Computed values

Ti2CN (space group I41/amd), Fe migration by the interstitial mechanism, an ordered alloy by PBEsol on r2SCAN geometries → magnetic moment of Fe (in the lowest state) 0 μB
InP (space group F4̄3m), Fe_In at the (111) CTB, a rotation twin, charge 0 by r2SCAN (VASP) → magnetic moment of Fe (on the site nearest the fault plane) 3.60 μB, magnetic moment of Fe (far from the fault) 3.60 μB
Ti₂N (space group P4₂/mnm), Fe diffusion by exchange with a vacancy, on Ti's site, paired with a vacancy of Ti by r²SCAN → magnetic moment of Fe (at the transition state) 2.47 μB, relaxation volume (at the transition state) -5.5 Å³, shortest Fe-N distance (at the transition state) 1.99 Å